r2SCAN run on tetragonal EuMnSbF in P4/nmm finished: mean Bader basin volume (Eu) = 19.6 Å³, mean Bader basin volume (Mn) = 15.5 Å³, mean Bader basin volume (Sb) = 36.7 Å³, mean Bader basin volume (F) = 13.7 Å³
r2SCAN run on tetragonal SrFe2AsP in I4mm finished: mean Bader basin volume (Sr) = 18.9 Å³, mean Bader basin volume (Fe) = 12.6 Å³, mean Bader basin volume (As) = 26.2 Å³, mean Bader basin volume (P) = 24.0 Å³
r2SCAN run on Ti4GePN2 in P-6m2 finished: mean Bader basin volume (Ti) = 9.0 Å³, mean Bader basin volume (Ge) = 21.5 Å³, mean Bader basin volume (P) = 18.6 Å³, mean Bader basin volume (N) = 11.8 Å³
r2SCAN+rVV10 run on triclinic C15H15Cl2N5OPd in P-1 finished: mean Bader basin volume (Pd) = 17.9 Å³, mean Bader basin volume (C) = 9.7 Å³, mean Bader basin volume (O) = 17.5 Å³, mean Bader basin volume (N) = 14.7 Å³, mean Bader basin volume (H) = 5.8 Å³, mean Bader basin volume (Cl) = 30.7 Å³
r2SCAN run on orthorhombic Pt2Cu2Au in Cmmm finished: mean Bader basin volume (Pt) = 17.2 Å³, mean Bader basin volume (Cu) = 10.5 Å³, mean Bader basin volume (Au) = 17.4 Å³
r2SCAN run on orthorhombic RaSr3Sn4O12 in Amm2 finished: mean Bader basin volume (Ra) = 23.3 Å³, mean Bader basin volume (Sr) = 16.4 Å³, mean Bader basin volume (Sn) = 9.6 Å³, mean Bader basin volume (O) = 13.5 Å³
r2SCAN+U run on hexagonal SrNiO3 finished: mean Bader basin volume (Sr) = 16.3 Å³, mean Bader basin volume (Ni) = 6.4 Å³, mean Bader basin volume (O) = 12.2 Å³
r2SCAN+U run on tetragonal La4Ni3O8 in I4/mmm finished: mean Bader basin volume (La) = 17.7 Å³, mean Bader basin volume (Ni) = 12.4 Å³, mean Bader basin volume (O) = 12.5 Å³
r2SCAN run on tetragonal NiCuSn in P42/mmc finished: mean Bader basin volume (Ni) = 12.6 Å³, mean Bader basin volume (Cu) = 15.0 Å³, mean Bader basin volume (Sn) = 20.9 Å³
r2SCAN run on monoclinic Ni2RhPt8 in C2/m finished: mean Bader basin volume (Ni) = 9.9 Å³, mean Bader basin volume (Rh) = 13.4 Å³, mean Bader basin volume (Pt) = 15.8 Å³
r2SCAN run on PdAgAu14 in Amm2 finished: mean Bader basin volume (Pd) = 15.9 Å³, mean Bader basin volume (Ag) = 15.2 Å³, mean Bader basin volume (Au) = 17.6 Å³
r2SCAN run on orthorhombic Sc2HfRu3Si3 in Amm2 finished: mean Bader basin volume (Sc) = 9.9 Å³, mean Bader basin volume (Hf) = 12.8 Å³, mean Bader basin volume (Ru) = 19.2 Å³, mean Bader basin volume (Si) = 16.1 Å³
r2SCAN run on orthorhombic Ta5Fe6Al in Immm finished: mean Bader basin volume (Ta) = 14.4 Å³, mean Bader basin volume (Fe) = 14.5 Å³, mean Bader basin volume (Al) = 8.3 Å³
r2SCAN run on monoclinic Mg2Ag5Ga2 in C2/c finished: mean Bader basin volume (Mg) = 6.6 Å³, mean Bader basin volume (Ag) = 21.5 Å³, mean Bader basin volume (Ga) = 20.1 Å³
r2SCAN run on tetragonal ZrRh4Zn2Ga in P4/mmm finished: mean Bader basin volume (Zr) = 11.9 Å³, mean Bader basin volume (Rh) = 17.2 Å³, mean Bader basin volume (Zn) = 11.2 Å³, mean Bader basin volume (Ga) = 11.3 Å³
r2SCAN run on monoclinic Cu8Zn2Si in C2/m finished: mean Bader basin volume (Cu) = 11.7 Å³, mean Bader basin volume (Zn) = 11.9 Å³, mean Bader basin volume (Si) = 13.2 Å³
r2SCAN+rVV10 run on C13H6Br2ClN2O3Re in P-1 finished: mean Bader basin volume (Cl) = 32.1 Å³
r2SCAN+rVV10 run on monoclinic IrIBr6 in C2/m finished: mean Bader basin volume (Ir) = 15.6 Å³, mean Bader basin volume (I) = 40.7 Å³, mean Bader basin volume (Br) = 31.5 Å³
r2SCAN run on cubic Ni6Al2B in Fm-3m finished: mean Bader basin volume (Ni) = 12.8 Å³, mean Bader basin volume (Al) = 6.1 Å³, mean Bader basin volume (B) = 6.4 Å³
r2SCAN+rVV10 run on rhombohedral CsNpTeSe in R3m finished: mean Bader basin volume (Cs) = 39.5 Å³, mean Bader basin volume (Np) = 23.4 Å³, mean Bader basin volume (Te) = 46.5 Å³, mean Bader basin volume (Se) = 40.0 Å³
r2SCAN run on orthorhombic Y2FeIrGa4 in Amm2 finished: mean Bader basin volume (Y) = 15.2 Å³, mean Bader basin volume (Fe) = 16.5 Å³, mean Bader basin volume (Ir) = 24.4 Å³, mean Bader basin volume (Ga) = 18.2 Å³
r2SCAN run on rhombohedral La3Rh8Pd in R-3m finished: mean Bader basin volume (La) = 20.0 Å³, mean Bader basin volume (Rh) = 17.5 Å³, mean Bader basin volume (Pd) = 18.8 Å³
r2SCAN+U run on AlVO3 in P21/m finished: mean Bader basin volume (Al) = 3.3 Å³, mean Bader basin volume (V) = 9.0 Å³, mean Bader basin volume (O) = 13.9 Å³
r2SCAN+rVV10 run on monoclinic Ba5AsI5 in C2/m finished: mean Bader basin volume (Ba) = 30.9 Å³, mean Bader basin volume (As) = 49.9 Å³, mean Bader basin volume (I) = 54.7 Å³